First-principles data

Task: estimate the DFT (PBE) result for WCoPtNi (Pmmm).
Answer: density of states within about 0.2 eV of the Fermi energy 1.311 states/eV per atom and average Fermi velocity 2.250 10⁵ m/s